Simulation summary

Q: What does r2SCAN meta-GGA give for the (221) face of Fe3Cr [Pm-3m]?
A: The specific surface energy is 2.39 J/m^2.

Task: estimate the r2SCAN meta-GGA result for the (12-1) face of Sc5O7 [P-1].
Answer: specific surface energy 1.06 J/m^2

Q: What does r²SCAN+rVV10 give for the (001) face of HfSr2S4 [Pbam]?
A: The specific surface energy is 0.75 J/m^2.

Q: What does r2SCAN meta-GGA give for the (001) face of Ti5O2 [C2/c]?
A: The specific surface energy is 2.22 J/m^2.

Task: estimate the r2SCAN meta-GGA result for the (10-13) face of C36 Zn2Hf.
Answer: specific surface energy 1.89 J/m^2

Task: estimate the r²SCAN+rVV10 result for the (10-11) surface of CaPbTe2 [R-3m].
Answer: specific surface energy 0.53 J/m^2

Q: What does r2SCAN meta-GGA give for the (110) face of gittinsite (ZrCaSi2O7)?
A: The specific surface energy is 1.51 J/m^2.

Q: What does r2SCAN meta-GGA give for the (100) surface of rock-salt YN [Fm-3m]?
A: The specific surface energy is 1.13 J/m^2.

Q: What does r2SCAN meta-GGA give for the (102) face of Al2CuMn [P4/mmm]?
A: The specific surface energy is 1.36 J/m^2.

Task: estimate the r2SCAN meta-GGA result for the (100) surface of Ti4ZnGa5 [P4/m].
Answer: specific surface energy 1.74 J/m^2

Q: What does r2SCAN meta-GGA give for the (10-1) surface of HfTi5N5 [Cm]?
A: The specific surface energy is 1.70 J/m^2.

Task: estimate the r2SCAN meta-GGA result for the (211) surface of A15 Nb3Ge [Pm-3n].
Answer: specific surface energy 1.99 J/m^2

Q: What does r2SCAN meta-GGA give for the (10-17) face of ilmenite-type MgGeO3 [R-3]?
A: The specific surface energy is 1.31 J/m^2.

Task: estimate the r2SCAN meta-GGA result for the (20-1) surface of CuAlTeS [Cc].
Answer: specific surface energy 0.46 J/m^2

Q: What does r2SCAN meta-GGA give for the (031) face of TbPO4 [P21/c]?
A: The specific surface energy is 0.84 J/m^2.

Q: What does r2SCAN meta-GGA give for the (100) face of antiperovskite Na3OI?
A: The specific surface energy is 0.34 J/m^2.

Task: estimate the r²SCAN+rVV10 result for the (001) surface of LiNb6Cl19 [Pmma].
Answer: specific surface energy 0.11 J/m^2

Q: What does r2SCAN meta-GGA give for the (101) face of ZnNbTi2 [I4/mmm]?
A: The specific surface energy is 2.06 J/m^2.

Q: What does r2SCAN meta-GGA give for the (10-11) face of Co17Hf2 [R-3m]?
A: The specific surface energy is 2.36 J/m^2.

Task: estimate the r²SCAN+rVV10 result for the (110) face of BiCaBaF7 [P21/c].
Answer: specific surface energy 0.52 J/m^2

Q: What does r²SCAN+rVV10 give for the (01-12) face of CaNaCl3 [R-3]?
A: The specific surface energy is 0.34 J/m^2.

Q: What does r2SCAN meta-GGA give for the (023) face of Ti4CN2 [Cmcm]?
A: The specific surface energy is 2.08 J/m^2.

Q: What does r2SCAN meta-GGA give for the (110) face of antiperovskite TlY3C?
A: The specific surface energy is 1.34 J/m^2.

Task: estimate the r2SCAN meta-GGA result for the (110) face of Cu2SiSe3 [Cc].
Answer: specific surface energy 0.36 J/m^2